Cu replacing Si at the NiSi$_{2}$(111)/TiN(111) coincidence interface (Si-terminated NiSi$_{2}$, N-terminated TiN), areal solute density 1/0.88 nm⁻², commensurate 7:12 surface cells, θ = 10.9°, ε(TiN) = -2.8%, -2.8%
functional: r2SCAN
remark: not checked against measurements; an idealized interface, with no sites tried inside the TiN
segregation energy from a substitutional site in bulk NiSi2 (negative if bound) (most stable site): 0.70 eV

ruthenium substituting for nickel at the Σ5 (210)[001] symmetric tilt grain boundary in fluorite NiSi$_{2}$, area per solute atom of 1.30 nm²
functional: PBEsol
remark: not checked against measurements
segregation energy from a substitutional site in bulk NiSi2 (negative if bound) (most stable site): -0.30 eV

As on a Si site at the Si-terminated NiSi$_{2}$(111)/O-terminated α-quartz SiO$_{2}$(0001) coincidence interface, substitutional on Si (0.7 Å from the interface plane, one solute per 0.88 nm²), 7:4 commensurate cells, misorientation 19.1°, SiO$_{2}$ strains 2.4% and 2.4%
functional: r2SCAN
remark: not checked against measurements; an idealized interface, with no sites tried inside the SiO2; the partner has distorted
segregation energy from a substitutional site in bulk NiSi2 (negative if bound): -1.07 eV

As substituting for Si at the coincidence interface of Si-terminated NiSi2(111) with Si-terminated 3C-SiC(111), one solute atom per 1.13 nm², matched at 9:13 surface cells, rotated by 13.9°, SiC strained by 2.9% and 2.9%
functional: RPBE
remark: not checked against measurements; an idealized interface, with no sites tried inside the SiC
segregation energy from a substitutional site in bulk NiSi2 (negative if bound) (most stable site): -0.49 eV